When ScLu3S3O4 (Amm2, #38) is calculated with r²SCAN, the V/N is 15 Å3/atom. When CuPtBa2 (Amm2, #38) is calculated with r²SCAN, the calculated VBM–CBM gap is 0.0 eV. When ZrWS2Se2 (P3m1, #156) ((0001) biaxial strain, ε∥ = +1.6%, ε⊥ = 0) is calculated with GFN1-xTB (tight binding) (remark: doubtful: it relaxed to a cell whose proportions differ from the given one's by over 8%; without LO-TO splitting), the ω_max(Γ) is 364 cm-1. We ran vdW-DF2 on CuAuAgSbSe4 (I-4, #82) and found that its V/N is 29 Å3/atom. We ran vdW-DF-cx on SrO4Br2 (Ccce, #68) (remark: doubtful: it relaxed to a cell whose proportions differ from the given one's by over 8%; without LO-TO splitting) and found that its ω_max(Γ) is 677 cm-1. When Li2SiS3 (Cc, #9) is calculated with evGW0@r²SCAN, the calculated VBM–CBM gap is 5.2 eV. We ran GGA-PBEsol on ScRbO2 (P63/mmc, #194) (under 6 GPa pressure) and found that its calculated VBM–CBM gap is 3.4 eV. We ran GGA-PBEsol on Cu2HgGeTe2SSe (Cm) (-2.4% uniaxial strain along [001]) (remark: without LO-TO splitting) and found that its ω_max(Γ) is 320 cm-1.